Calculated properties

Calculations on Nb4N5 (I4/m) with r2SCAN, harmonic yield a lowest optical phonon at Γ (negative if imaginary) by r2SCAN of 126 cm⁻¹, a highest phonon at Γ without the LO shift by r2SCAN of 650 cm⁻¹, a lowest phonon among the waves that double the cell (negative if imaginary) by r2SCAN of 95 cm⁻¹, a most imaginary phonon (negative, or 0 if there is none) by r2SCAN of 0 cm⁻¹, a top of the phonon spectrum by r2SCAN of 678 cm⁻¹ and a mean phonon frequency by r2SCAN of 376 cm⁻¹.

With r2SCAN, harmonic, we obtain for pyrochlore La₂Zr₂O₇ (element: La) a lowest optical phonon at Γ (negative if imaginary) by r2SCAN of 54 cm⁻¹, a highest phonon at Γ without the LO shift by r2SCAN of 737 cm⁻¹, a lowest phonon among the waves that double the cell (negative if imaginary) by r2SCAN of 55 cm⁻¹, a most imaginary phonon (negative, or 0 if there is none) by r2SCAN of 0 cm⁻¹, a top of the phonon spectrum by r2SCAN of 747 cm⁻¹ and a mean phonon frequency by r2SCAN of 310 cm⁻¹.

Calculations on MgB₂O₄ (#60) with r2SCAN, harmonic yield a lowest optical phonon at Γ (negative if imaginary) by r2SCAN of 90 cm⁻¹, a highest phonon at Γ without the LO shift by r2SCAN of 1595 cm⁻¹, a lowest phonon among the waves that double the cell (negative if imaginary) by r2SCAN of 43 cm⁻¹, a most imaginary phonon (negative, or 0 if there is none) by r2SCAN of 0 cm⁻¹, a top of the phonon spectrum by r2SCAN of 1595 cm⁻¹ and a mean phonon frequency by r2SCAN of 615 cm⁻¹.

Calculations on Ti8C2N3 (C2/m) (element: Ti) with r2SCAN, harmonic yield a lowest optical phonon at Γ (negative if imaginary) by r2SCAN of 218 cm⁻¹, a highest phonon at Γ without the LO shift by r2SCAN of 681 cm⁻¹, a lowest phonon among the waves that double the cell (negative if imaginary) by r2SCAN of 93 cm⁻¹, a most imaginary phonon (negative, or 0 if there is none) by r2SCAN of 0 cm⁻¹, a top of the phonon spectrum by r2SCAN of 685 cm⁻¹ and a mean phonon frequency by r2SCAN of 389 cm⁻¹.

With r2SCAN, harmonic, we obtain for LaHfSbO₆ (#149) a lowest optical phonon at Γ (negative if imaginary) by r2SCAN of 98 cm⁻¹, a highest phonon at Γ without the LO shift by r2SCAN of 660 cm⁻¹, a lowest phonon among the waves that double the cell (negative if imaginary) by r2SCAN of 25 cm⁻¹, a most imaginary phonon (negative, or 0 if there is none) by r2SCAN of 0 cm⁻¹, a top of the phonon spectrum by r2SCAN of 683 cm⁻¹ and a mean phonon frequency by r2SCAN of 347 cm⁻¹.

Calculations on Zn2GeSiP4 (I-4) with r2SCAN, harmonic yield a lowest optical phonon at Γ (negative if imaginary) by r2SCAN of 106 cm⁻¹, a highest phonon at Γ without the LO shift by r2SCAN of 472 cm⁻¹, a lowest phonon among the waves that double the cell (negative if imaginary) by r2SCAN of 83 cm⁻¹, a most imaginary phonon (negative, or 0 if there is none) by r2SCAN of 0 cm⁻¹, a top of the phonon spectrum by r2SCAN of 487 cm⁻¹ and a mean phonon frequency by r2SCAN of 267 cm⁻¹.

With r2SCAN, harmonic, we obtain for Hf₆CoSb₂ (#189) (element: Co) a lowest optical phonon at Γ (negative if imaginary) by r2SCAN of 86 cm⁻¹, a highest phonon at Γ without the LO shift by r2SCAN of 207 cm⁻¹, a lowest phonon among the waves that double the cell (negative if imaginary) by r2SCAN of 53 cm⁻¹, a most imaginary phonon (negative, or 0 if there is none) by r2SCAN of 0 cm⁻¹, a top of the phonon spectrum by r2SCAN of 217 cm⁻¹ and a mean phonon frequency by r2SCAN of 129 cm⁻¹.

With r2SCAN, harmonic, we obtain for Pt₂RhGe (#69) a lowest optical phonon at Γ (negative if imaginary) by r2SCAN of 33 cm⁻¹, a highest phonon at Γ without the LO shift by r2SCAN of 271 cm⁻¹, a lowest phonon among the waves that double the cell (negative if imaginary) by r2SCAN of 40 cm⁻¹, a most imaginary phonon (negative, or 0 if there is none) by r2SCAN of 0 cm⁻¹, a top of the phonon spectrum by r2SCAN of 271 cm⁻¹ and a mean phonon frequency by r2SCAN of 137 cm⁻¹.

With r2SCAN, harmonic, we obtain for pyrochlore Y₂Ge₂O₇ (#227) a lowest optical phonon at Γ (negative if imaginary) by r2SCAN of 84 cm⁻¹, a highest phonon at Γ without the LO shift by r2SCAN of 753 cm⁻¹, a lowest phonon among the waves that double the cell (negative if imaginary) by r2SCAN of 86 cm⁻¹, a most imaginary phonon (negative, or 0 if there is none) by r2SCAN of 0 cm⁻¹, a top of the phonon spectrum by r2SCAN of 777 cm⁻¹ and a mean phonon frequency by r2SCAN of 388 cm⁻¹.

Calculations on MgHgTeSe (R3m) with r2SCAN+rVV10, harmonic yield a lowest optical phonon at Γ (negative if imaginary) by r2SCAN of 30 cm⁻¹, a highest phonon at Γ without the LO shift by r2SCAN of 253 cm⁻¹, a lowest phonon among the waves that double the cell (negative if imaginary) by r2SCAN of 11 cm⁻¹, a most imaginary phonon (negative, or 0 if there is none) by r2SCAN of 0 cm⁻¹, a top of the phonon spectrum by r2SCAN of 273 cm⁻¹ and a mean phonon frequency by r2SCAN of 131 cm⁻¹.

Calculations on α-Bi₂O₂(SeO₃) with r2SCAN+rVV10, harmonic yield a lowest optical phonon at Γ (negative if imaginary) by r2SCAN of 18 cm⁻¹, a highest phonon at Γ without the LO shift by r2SCAN of 817 cm⁻¹, a lowest phonon among the waves that double the cell (negative if imaginary) by r2SCAN of 13 cm⁻¹, a most imaginary phonon (negative, or 0 if there is none) by r2SCAN of 0 cm⁻¹, a top of the phonon spectrum by r2SCAN of 820 cm⁻¹ and a mean phonon frequency by r2SCAN of 294 cm⁻¹.